Simulation summary

When an ultrathin sheet of GeSb₂Te₄ is calculated with rev-vdW-DF2 (remark: doubtful), the ionization energy is 4.8 eV. We ran PBE+D3(BJ) on a sheet of GaCBr (two layers, parallel, Br over Br) (remark: doubtful) and found that its density of states within about 0.2 eV of the Fermi level is 0.135 states/eV per atom. We ran PBEsol+D3(BJ) on the sodium lithium zinc telluride NaLiZn₃Te₄ in #216 (2:2 superlattice) (remark: doubtful: it includes the strain energy of another functional's geometry) and found that its energy of formation is -0.4 eV/atom. When Ti2Pt2SiGe in P-4m2 (1 + 1 superlattice) is calculated with PET-OMAD-S+D3(BJ) (machine-learned potential), the volume is 16 Å³/atom. We ran GW (G0W0@PBE) on MoTeSe in #160 and found that its calculated band gap is 0.8 eV. We ran PBEsol on ZrHf2PdSi4 in Pm and found that its density is 8.379 g/cm³, its mean distance to the nearest neighbour is 2.528 Å, its lattice constant a is 5.130 Å, its lattice constant b is 3.729 Å, its lattice constant c is 6.911 Å and its β of the conventional cell is 90.99 °. We ran HSE06@PBE on a sheet of InGaSSe (two layers, turned 180°, Se over a hollow) and found that its calculated smallest direct gap is 1.918 eV. When Mo₂Ni₂Cu₂AlIr in #47 (1:1 superlattice) is calculated with PBE, the density of states within about 0.4 eV of the Fermi level is 1.049 states/eV per atom.